First-principles data

hexagonal Fr3As (space group P63/mmc), (0001) slab, 17.0 Å thin film by HISS (remark: doubtful: it includes the strain energy of another functional's geometry) -> surface energy σ 0.1 J m⁻²
VHfTaC3 (space group P3m1) by rSCAN -> density of electronic states g(E) within roughly 0.4 eV on either side of the Fermi level 0.355 states/eV per atom
monoclinic TlTe (space group C2/c), Pb on the Tl site (Pb_Tl), sublattice concentration 1/16 by DFT-HSE06 -> ΔE_sub -0.4 eV
monoclinic ZrSnS4 (space group C2/m) by HSE06+D3(BJ) -> calculated minimum direct band gap 2.064 eV
Mo5Ag2 (space group I4/mmm), Zn substituting for Ag, 10% Zn by rVV10 (remark: doubtful: the cells may differ in a second way, such as a distortion that only some of them made, so their differences needn't come from the stated change) -> density of electronic states g(E) within roughly 0.4 eV on either side of the Fermi level 0.765 states/eV per atom
rhombohedral PtCu6 (space group R-3m), (10-11) slab, 10.4 Å thin film by PET-MAD-S 1.6 (machine-learned potential) -> surface energy σ 1.7 J m⁻²
MgTbNi (space group Cmcm) by PBEsol+SOC -> density of electronic states g(E) within roughly 0.2 eV on either side of the Fermi level 3.086 states/eV per atom, largest single-site spin moment (m_max) 5.737 Bohr magnetons, max. abs. orbital moment on a single atom 1.689 Bohr magnetons
tetragonal Li2O (space group P42/mnm), (100) slab, 10.7 Å thin film by DFT-r2SCAN -> IP 3.3 eV
tetragonal La2Ni2Ga (space group P4/mbm) by DFT-PBEsol (remark: without LO-TO splitting) -> highest-frequency Γ mode without LO–TO splitting 170 cm⁻¹
CdInPSe, slab cut parallel to the (11-20) plane, roughly 8 angstroms thick, using the ordered phase's crystallographic axes, outermost phosphorus atoms replaced by antimony by DFT-HSE06 -> calculated band gap 2.0 eV
trigonal Ir2RhCo3 (space group P3m1), (11-20) slab, 5.3 Å thin film by DFT-HSE06 -> calculated band gap 0.0 eV
tetragonal MgLa2Ni3Sb4 (space group P-4m2), neutral Mg-on-Sb antisite defect (Mg_Sb) (site 3 of 3), vs. pure elements, 30 atoms/cell by PET-OMat-S (machine-learned potential) -> formation energy E_f 1.9 eV
tetragonal MgLa2SiO6 (space group I4/m) by DFT-PBEsol -> reciprocal of the direction-averaged inverse hole effective mass 1.429 m0
trigonal Sc3Zn2Ga (space group P-3m1), (11-20) slab, 7.0 Å thin film by DFT-r2SCAN -> surface energy σ 1.4 J m⁻²
orthorhombic Ag2Au2AsF (space group Fdd2), (010) slab, 3.6 Å thin film by DFT-PBEsol -> IP 5.0 eV
cubic VIr3 (space group Pm-3m), Mn on the Ir site (Mn_Ir), sublattice concentration 1/24 by DFT-PBEsol -> a-axis lattice constant 3.787 Å, average distance from the dopant site to its 12 nearest neighbors 2.651 Å, ΔV_atom/V_atom -0.565 %